Within r2SCAN meta-GGA, TaCr3Pt12 (space group P4/mmm) is found to have a logarithmic derivative of the magnetic moment with respect to volume of 0.70 and a hydrostatic bulk modulus of 245 GPa.